First-principles data

Zr3BN5 (Pmmm) was studied in r²SCAN, where its formation energy equals -1.5 eV/atom.

Within r²SCAN, barium ruthenium oxide (Ba3RuO5) (Pnma) is found to have a formation energy of -2.3 eV/atom.

NbTeF2 (C2/m) was studied in r2SCAN+rVV10, where its formation energy equals -2.2 eV/atom.

KMn2H6 (Fm-3m) was studied in r²SCAN, where its formation energy equals 0.0 eV/atom.

Within r2SCAN+rVV10, aluminum hafnium sulfide (Al2HfS5) (Cmc21) is found to have a formation energy of -1.4 eV/atom.

hafnium molybdenum oxide (HfMoO5) (Pnma) was studied in r²SCAN, where its formation energy equals -2.8 eV/atom.

Within r²SCAN, TaFeAl2 (P4/nmm) (no spin) is found to have a formation energy of -0.1 eV/atom.

YGeRuO6 (P-31c) was studied in r²SCAN, where its formation energy equals -2.2 eV/atom.

Within HSE, sodium lithium calcium arsenide (Na7LiCa8As8) (F-43m) is found to have a formation energy of -1.0 eV/atom.

Within r²SCAN, RbBa5Fe5WO16 (P63mc) is found to have a formation energy of -2.4 eV/atom.

Within r2SCAN+U, copper iron hafnium oxide (CuFeHf2O6) (P21/c) is found to have a formation energy of -2.8 eV/atom.

Within r2SCAN+rVV10, niobium ruthenium sulfide (NbRuS4) (C2/c) is found to have a formation energy of -0.9 eV/atom.